HSEsol run on Ca3ZnAl3Sn2 in P-62m finished: calculated band gap = 0.00 eV